Q: What does SCAN give for Co1 Pt1 Si2 Sr2 (space group P-4m2, No. 115) (biaxially strained by -0.8% in the (001) plane)?
A: The N(E) within ~0.2 eV of EF is 0.352 states/eV per atom.

Task: estimate the TASK result for Pb4 S1 Sn2 Te5 (space group P3m1, No. 156).
Answer: calculated lowest direct bandgap 1.004 eV

Task: estimate the DFT-PBEsol result for Cd1 O3 V1 (space group I4/mcm, No. 140) (remark: doubtful).
Answer: enthalpy of formation -1.9 eV/atom

Q: What does Stillinger-Weber (force field) give for Zn8SSe2Te5 (space group Pmm2)?
A: The cell volume per atom is 26 A^3/atom.

Task: estimate the DFT (r2SCAN) result for Ti8CoPd3 (space group P4/mmm) (remark: doubtful: it includes the strain energy of another functional's geometry).
Answer: enthalpy of formation -0.4 eV/atom

Task: estimate the PBEsol+DMFT result for Ag1 Al3 Mn2 (space group P4/mmm, No. 123) (ε_[001] = -4.5%, uniaxial).
Answer: largest long-lived d-shell local moment in the paramagnetic state 1.939 μB and maximum short-time (τ = 0) d-shell moment 2.555 μB

Q: What does DFT-PBEsol give for Ir1 Rh3 (space group Pm-3m, No. 221)?
A: The C44 is 226.5 GPa, the Poisson's ratio (Hill) is 0.251, the isotropic aggregate VP is 6.122 km s⁻¹, the transverse elastic wave velocity in the polycrystal is 3.530 km s⁻¹ and the Debye temperature from elastic constants is 487.5 K.

Q: What does DFT-PBEsol give for Cl2 H4 Mn1 O2 (space group C2/m, No. 12) (ε_[001] = +1.5%, uniaxial) (remark: not the ground state)?
A: The net spin moment is 0.6 μB/atom.

Q: What does DFT-PBEsol give for Al1 Bi3 Mo4 N12 (space group C2, No. 5)?
A: The hole effective mass (harmonic mean over directions) is 0.968 m₀.

Q: What does DFT (r2SCAN) give for K2CaTiSe4 (space group P2/m)?
A: The enthalpy of formation is -1.6 eV/atom.

Task: estimate the DFT (r2SCAN) result for O11 Sr1 Ta2 V2 (space group Cm, No. 8) (remark: doubtful).
Answer: hole effective mass (harmonic mean over directions) 2.785 m₀

Task: estimate the hybrid DFT (HSE06) result for brookite TiO2 (space group Pbca) (-0.75% uniaxial strain along [100]).
Answer: calculated VBM–CBM gap 3.8 eV
Experimentally, unstrained TiO2 (brookite, Pbca) has a band gap of 3.0 eV.

Task: estimate the B1WC result for Cs3 Na1 Te4 (space group Immm, No. 71) (ε_[001] = +1.6%, uniaxial).
Answer: calculated lowest direct bandgap 1.672 eV

Task: estimate the HISS result for B1 Mn1 Si1 (space group P21/m, No. 11) (remark: doubtful).
Answer: calculated lowest direct bandgap 1.102 eV

Task: estimate the DFT (r2SCAN) result for Mg2 S1 Se1 (space group Pmmn, No. 59).
Answer: cell volume per atom 19 A^3/atom

Q: What does DFT-PBEsol give for Se3 V2 (space group P-31c, No. 163) (remark: doubtful: it relaxed to a cell whose proportions differ from the given one's by over 8%)?
A: The net spin moment is 0.2 μB/atom.

Task: estimate the DFT (r2SCAN) result for La2 P2 Pt1 (space group P63/mmc, No. 194) (fixed La2PtAs2 cell).
Answer: N(E) within ~0.2 eV of EF 0.147 states/eV per atom

Q: What does MACE-MPA-0 (machine-learned potential) give for Ag2 As1 O4 Y1 (space group P2/m, No. 10) (remark: without LO-TO splitting)?
A: The highest Γ-point phonon frequency is 459 cm-1.

Task: estimate the r2SCAN+D3(BJ) result for C2 Ca1 F6 O6 S2 (space group R-3, No. 148) (biaxially strained by +2.4% in the (0001) plane).
Answer: average nearest-neighbor distance 1.449 Å, minimum distance from F to its nearest neighbors 1.341 Å, longest F–X distance (X = first-shell neighbor) 1.341 Å and lattice strain perpendicular to the (0001) planes -1.358 %

Task: estimate the AM05 result for Au2 Cd2 Sc1 Y1 (space group P4/mmm, No. 123) (biaxially strained by -3% in the (110) plane).
Answer: N(E) within ~0.2 eV of EF 0.476 states/eV per atom

Q: What does MACE-MPA-0 (machine-learned potential) give for Co1 Ni6 Pd1 Pt6 (space group Cm, No. 8)?
A: The cell volume per atom is 14 A^3/atom.

Q: What does DFT (r2SCAN) give for Al5 Cu2 (space group R-3m, No. 166)?
A: The N(E) within ~0.2 eV of EF is 0.318 states/eV per atom.

Task: estimate the hybrid DFT (HSE06) result for Ca1 Cs1 Fe1 H6 Rb1 (space group P3m1, No. 156).
Answer: density ρ 2.847 g/cm3, average nearest-neighbor distance 1.971 Å, length of lattice vector a 6.287 Å, c-axis length 5.458 Å and Ca-site bond length averaged over the 6 nearest neighbours 2.239 Å

Q: What does DD-r2SCANH give for Ga1 Hg2 Na1 S4 (space group I-42m, No. 121) (biaxially strained by +0.75% in the (001) plane)?
A: The calculated lowest direct bandgap is 1.838 eV.

Task: estimate the DFT (r2SCAN) result for As1 Ga1 N3 Sc3 (space group P3m1, No. 156).
Answer: enthalpy of formation -1.2 eV/atom

Task: estimate the DFT (r2SCAN) result for Fe11 Si5 (space group Pm-3m, No. 221).
Answer: cell volume per atom 11 A^3/atom

Task: estimate the DFT-PBEsol result for Nb6 Ta1 Zr1 (space group Amm2, No. 38) (remark: without LO-TO splitting).
Answer: highest Γ-point phonon frequency 215 cm-1

Q: What does hybrid DFT (HSE06) give for Al2 Ba2 O5 (space group P4/mmm, No. 123) (at a pressure of 5 GPa)?
A: The effective mass of electrons is 0.66 m₀.

Q: What does AM05 give for C1 Ge1 Si1 Sn1 (space group I212121, No. 24)?
A: The calculated lowest direct bandgap is 0.830 eV.

Q: What does DFT (r2SCAN) give for Ba3SrNb2O9 (space group P-3m1) (+1.2% uniaxial strain along [11-20])?
A: The length of lattice vector a is 5.967 Å, the c-axis length is 7.608 Å, the density ρ is 5.830 g/cm3, the average nearest-neighbor distance is 2.172 Å, the minimum distance from Nb to its nearest neighbors is 1.891 Å and the longest Nb–X distance (X = first-shell neighbor) is 1.897 Å.

Task: estimate the DFT (r2SCAN) result for Nb1 Ta1 W2 (space group Pmmm, No. 47) (ε_biax = +3% in the (001) plane, all other strains zero).
Answer: average nearest-neighbor distance 2.830 Å, minimum distance from W to its nearest neighbors 2.830 Å and longest W–X distance (X = first-shell neighbor) 2.873 Å

Task: estimate the DFT (r2SCAN) result for Ge1 Ni1 V1 (space group P-6m2, No. 187) (remark: doubtful: two programs disagree under PBEsol).
Answer: k (589 nm) 2.512